DFT results

## CuCr2Se3Br [Ima2]
DFT-r2SCAN results
formation enthalpy: -0.76 eV per atom

## rubidium vanadium fluoride RbVF3 [Fd-3m]
r²SCAN+U results
ρ_calc: 3.86 g cm⁻³
energy above the lowest-energy combination of other phases: 123 meV/atom

## La-Pd-Pb compound La2Pd2Pb [P4/mbm]
DFT-PBE results
ρ_calc: 9.02 g cm⁻³
energy above the lowest-energy combination of other phases: -51 meV/atom
cohesive energy (E_coh): 4.60 eV per atom
density of states at the Fermi level: 0.59 per eV per atom

## TiAu2 [I4/mmm], no spin
DFT-r2SCAN results
formation enthalpy: -0.46 eV per atom

## NH4MnF3 [P-43m]
r²SCAN+rVV10 results
formation enthalpy: -1.61 eV per atom

## cesium palladium bromide Cs2PdBr5 [I4/mmm]
r²SCAN+rVV10 results
formation enthalpy: -1.28 eV per atom

## MgB2N2 [R-3m]
DFT-HSE06 results
total magnetic moment per atom: 0.00 μB/atom

## NaPF6 [P21/c]
DFT-r2SCAN results
total magnetic moment per atom: 0.00 μB/atom

## RbCr2AsTe2 [P-6m2]
r²SCAN+rVV10 results
largest local moment: 3.06 μB
saturation magnetization: 0.00 T
lowest energy among non-FM spin configurations, referenced to FM: -90.6 meV per magnetic atom

## Li2CdSiO4 [P-42m]
DFT-r2SCAN results
bulk modulus B: 93 GPa

## lutetium indium selenide LuInSe2 [R-3m]
DFT-HSE06 results
total magnetic moment per atom: 0.00 μB/atom

## Cs3SeS2 [P-62m]
DFT-r2SCAN results
formation enthalpy: -1.12 eV per atom

## barium palladium arsenide BaPdAs2 [Cmcm]
DFT-r2SCAN results
volume: 28.4 A^3/atom

## RbMnI3 [I4/mcm]
DFT-r2SCAN results
ρ_calc: 4.55 g cm⁻³
cohesive energy (E_coh): 2.71 eV per atom

## YAsOSe2 [P21/m]
DFT-r2SCAN results
calculated band gap E_g: 0.43 eV

## KNiH3 [Pm-3m]
DFT-r2SCAN results
volume: 9.8 A^3/atom

## lithium manganese bromide Li2MnBr4 [Cmmm]
DFT-r2SCAN results
formation enthalpy: -1.52 eV per atom

## RbTl2IBr2 [P-3m1]
r²SCAN+rVV10 results
total magnetic moment per atom: 0.00 μB/atom

## Lu3MgAu2In3 [P-62m]
DFT-r2SCAN results
formation enthalpy: -0.63 eV per atom

## Th-Pt-In compound Th2Pt5In4 [R3m]
r²SCAN, from the elastic constants results
v_L (polycrystal): 3.72 km/s
polycrystalline transverse sound velocity: 1.71 km/s
θ_D from the elastic constants C_ij: 205 K

## Tl2YMgOF5 [I4mm], no spin
DFT-r2SCAN results
volume: 15.4 A^3/atom

## magnesium beryllium boride Mg5Be2B12 [P2/m]
DFT-PBE results
total magnetic moment per atom: 0.00 μB/atom

## epsilon-NbN [P63/mmc]
DFT-r2SCAN results
formation enthalpy: -1.20 eV per atom
experiment: NbN (phase not stated): formation enthalpy -246.86 kJ/mol (298 K)

## Sr2IrSi5 [Amm2]
DFT-r2SCAN results
ρ_calc: 5.29 g cm⁻³
energy above the lowest-energy combination of other phases: 10 meV/atom
cohesive energy (E_coh): 4.81 eV per atom
density of states at the Fermi level: 0.33 per eV per atom